DFT results

- beta-Ga2O3 (C2/m), Bi on Ga's site, on the Ga site with 6 O neighbours at a mean 2.00 Å, net spin 0 μB at charge +2 and 1 μB at charge +1: HISS + one-dimensional multiphonon theory with HSE06 coupling (remark: from an extrapolated curve; such values missed their lab check badly, and real capture can be far faster) direct multiphonon capture cross-section at 300 K (electron capture at charge +2) 2.7e-15 cm²
- aminated m-HfO2(001) with 3.8 bridging NH2/nm² and 3.8 bridging OH/nm², C atom (bonded to H and 2 C) of intact adsorbed acetylacetone (enol), areal coverage of 0.95 per square nanometer: PBEsol ΔSCF on r²SCAN+rVV10 geometries (remark: not checked against measurements; the surface is metastable, as it has a lower form; at best metastable, as a reacted form is lower) core-level C 1s binding-energy shift (relative to C bonded to H and 2 C in gaseous Hacac) -0.35 eV
- Al1 As1, carbon in an interstitial position (C(i)), in the lowest-lying minimum on its diffusion path: GGA-PBEsol (remark: a rival form or path lies close; not checked against measurements) relaxation volume (charge -2, Fermi level at the valence band top) 0.5 Å³, relaxation volume (charge -2, Fermi level at the conduction band bottom) 8.0 Å³
- a-InZnO (In:Zn = 2:1), O atom (bonded to 2 In and 2 Zn at 1.94 to 2.24 Å) (the higher in coupling of 2 such), quenched, defect-free, sample ID 7: r²SCAN with semicore states (remark: such values missed their lab check; a learned potential made the glass) quadrupole coupling C_Q of ¹⁷O -1.90 MHz
- H diffusion along the coincidence interface of Cu(111) with Al-terminated α-Al2O3(0001), matched at 13:4 surface cells, rotated by 13.9°, Al2O3 strained by -4.2% and -4.2%: r²SCAN (remark: this method missed its lab check; an idealized interface; the cell's two interfaces act on each other across the thin layer) migration barrier of the interstitial H (along [-101]) 0.29 eV, migration barrier of the interstitial H (along [1-21]) 0.29 eV
- Mg3CdTe4 (P-43m), Nb on Cd's site, an ordered alloy: r²SCAN+rVV10 Bader charge of the Nb atom (defect charge +2) 1.38 e, Bader charge of the Nb atom (defect charge +1) 1.24 e, Bader charge of the Nb atom (defect charge 0) 1.03 e
- clean rutile SnO2(110) slab, ordered monolayer of the carboxylic acid C5H10O2 (R-COOH → RCOO* + H*, R = butyl, H* on a surface anion), molecules packed at 3.11 per nm², 2 to a cell: rev-vdW-DF2 (remark: sensitive to the slab's thickness) number of gauche bonds in the tails 0 per cell, mean number of bonds to the surface 1.5 per molecule, mean bond length from the molecule's O to the surface's Sn 2.17 Å
- isolated Ge adatom on the fully condensed, siloxane-capped α-quartz SiO2(0001) surface: GGA-PBEsol (remark: the same calculation in r2SCAN+rVV10 missed its lab check on barriers) hopping diffusion barrier in the easiest direction 0.194 eV, hopping diffusion barrier in the second easiest direction 0.203 eV
- a-LaAlO3, reaction Al-O + H2O → Al-OH + H-O of one molecule with one Al-O bond, one representative 1.73 Å bond forming angles of 84°, 118° and 131° at O, with 4 O ligands on the attacked Al and 2 Al and 2 La on the leaving O: PBE0-D3(BJ) on r²SCAN+rVV10 geometries (remark: the same calculation in r2SCAN+rVV10 missed its lab check on reaction energies; a learned potential made the glass; other bonds change too; the search is unsure in glasses with a metal; the attacked bond doesn't fully break) reaction energy (from the free gas and the empty glass, negative if favourable) 0.91 eV
- Re migration along a Σ3 [1-10](111) symmetric tilt boundary of bcc-Mo: RPBE (remark: the same calculation in r2SCAN missed its lab check) migration barrier of the pair of substitutional Re and a vacancy on Mo sites (along [1-10]) 1.35 eV, migration barrier of the pair of substitutional Re and a vacancy on Mo sites (along [11-2]) 1.81 eV, migration barrier of the Re interstitial or interstitialcy (along [1-10]) 1.31 eV, migration barrier of the Re interstitial or interstitialcy (along [11-2]) 1.31 eV
- ferromagnetic Ni(111) with one Ni atom at a depth of 2.0 Å replaced by Pd: rev-vdW-DF2 (remark: this method missed its lab check on pure metals) substitution energy (Pd taken from solid Pd, Ni returned to ferromagnetic solid Ni) 0.32 eV, segregation energy (from the like site 4.0 Å deep, negative if this site is favored) 0.06 eV
- Ir(111) with a quarter monolayer of O adsorbed at fcc hollows in a (2×2) pattern, C atom (in C9H15Pt; bonded to H, 2 C and Pt, and to Ir of the surface) of the adsorbed product of the step Pt(MeCp)Me3 → C9H15Pt* + H* (Pt(MeCp)Me3 dissociates at a C-H bond of the ring's methyl), areal coverage of 0.98 per square nanometer: r²SCAN ΔSCF on r²SCAN+rVV10 geometries (remark: not checked against measurements; the product may have lower forms) core-level C 1s binding-energy shift (relative to C bonded to H, 2 C and Pt in gaseous Pt(MeCp)Me3, C-C 1.43 Å, C-Pt 2.33 Å, after adding the adsorbate-free surface's work function) 0.01 eV, initial-state part of the C 1s shift (relative to C bonded to H, 2 C and Pt in gaseous Pt(MeCp)Me3, C-C 1.43 Å, C-Pt 2.33 Å, after adding the adsorbate-free surface's work function) 2.04 eV, final-state (screening) part of the C 1s shift (relative to C bonded to H, 2 C and Pt in gaseous Pt(MeCp)Me3, C-C 1.43 Å, C-Pt 2.33 Å, after adding the adsorbate-free surface's work function) -2.03 eV
- rhombohedral Ga1 In1 O4 Zn1 (R3m, No. 160), substitutional zirconium impurity at the indium site (Zr(In)), ordered model, q = +1, n_def = 1×10²⁰ cm⁻³, without phonon-carrier scattering: PBEsol (partly with r²SCAN force constants) + T-matrix and Boltzmann transport (remark: the same calculation in r2SCAN missed its lab check on dopants that give free carriers; the change in the bonds probably reaches beyond the atoms calculated; the real, disordered material conducts heat much less well) mean phonon-defect scattering rate from the mass change alone (3 THz) 9.8 ns⁻¹
- alpha-Al2O3 (R-3c), Si on Al's site next to Zr on Al's site, charge +1, spin 1/2, about C1 symmetry, nucleus: Si with 6 O at 1.69 to 1.91 Å, part of the defect, 3.31 Å from the atom with the most spin: DD-PBE0 on HSE06 geometries (remark: this charge is never the stable one) net spin on the atom (in its Voronoi cell) 0.010 electrons
- bare Cu(111) surface, Si atom (bonded to 3 O and C) of intact adsorbed SiPh(OMe)3, areal coverage of 0.67 per square nanometer: RPBE ΔSCF on r²SCAN+rVV10 geometries (remark: not checked against measurements) core-level Si 2p3/2 binding-energy shift (relative to Si bonded to 3 O and C in gaseous SiPh(OMe)3, after adding the adsorbate-free surface's work function) -0.04 eV
- 4H-SiC (P6_3mc, No. 186), complex formed by a vacant silicon site and a substitutional boron impurity at the carbon site (Va(Si)–B(C)), Si_h–C_k site pair, total magnetization 0 μ_B (q = +3) and 1 μ_B (q = +2): HISS (remark: it has rearranged away from the named sites; the spin is unsure; may be a broken-symmetry spin state; one charge is never the lowest (negative U); such values missed their lab check) relaxation energy (charge +3, from the geometry of charge +2) 0.48 eV, Huang Rhys factor (charge +3, from the geometry of charge +2) 7.3, effective phonon energy (charge +3, along the +3/+2 configuration coordinate) 59 meV, relaxation energy (charge +2, from the geometry of charge +3) 0.42 eV, Huang Rhys factor (charge +2, from the geometry of charge +3) 6.5, effective phonon energy (charge +2, along the +3/+2 configuration coordinate) 57 meV